Calculated properties

crystal  case  theory  remark  result
OH-terminated α-Al₂O₃(0001) with a bridging-OH coverage of 15.3 per nm²  reaction O-H* + MnCp2 → O-Mn(C5H5)* + CpH (first ligand exchange), 1.37 nm² surface cell  rev-vdW-DF2//r2SCAN+rVV10  not checked against measurements  E_ads of the unreacted molecule (negative = bound) -1.82 eV; ΔE_rxn from the separated reactants to the separated products 0.38 eV; energy of reaction from isolated reactants to isolated products, at the best site identified -0.64 eV; energy change from separated reactants to products still adsorbed on the surface -0.21 eV; desorption energy of the gaseous product 0.59 eV
(101̄0) face of AlN, otherwise bare  reaction AlCl3(g) + NH2* → NH(AlCl2)* + HCl(g) (exchange with a surface group; the two bonds swap partners) at a surface Al atom, with H bound to one N next to the site, in a cell of 1.23 nm²  rev-vdW-DF2//r2SCAN+rVV10  not checked against measurements  binding energy of the reactant to the surface (negative if bound) -3.05 eV; ΔE_rxn (separated reactants → separated products) -1.68 eV
(101) face of α-cristobalite (SiO₂) bearing 4.9 single silanols (≡Si–OH) per square nanometre  reaction O-ZrI3* + NH3 → O-ZrI2(NH2)* + HI (co-reactant's ligand exchange; following O-H* + ZrI4 → O-ZrI3* + HI; the grafted Zr is bonded to one O and one OH of the surface), 1.63 nm² supercell  RPBE//r2SCAN+rVV10  not checked against measurements  binding energy of the reactant to the surface (negative if bound) -0.69 eV; ΔE_rxn (separated reactants → separated products) 0.67 eV; energy of reaction ΔE_r at the most favourable site studied (reactants and products both separated) 0.57 eV; relative energy of the adsorbed product state before desorption (separated reactants = 0) 0.58 eV; desorption energy of the gas-phase product 0.09 eV
(110) surface of silicon with every outermost atom terminated by a single hydrogen atom  etch step (*Si)(*SiH)2Si• + CF4(g) → (*Si)(*SiH)2SiF + CF3(g) (the dangling bond taking F from CF4), 1.25 nm² surface cell  HSE06-D3(BJ)//r2SCAN+rVV10 with a ωB97M-V cluster correction  not checked against measurements  adsorption energy ΔE_ads of the unreacted species (more negative = more strongly bound) -0.11 eV; ΔE (separated reactants → separated products) -0.20 eV; relative energy of the adsorbed product state (separated reactants = 0) -0.33 eV; desorption energy of the gas-phase product 0.14 eV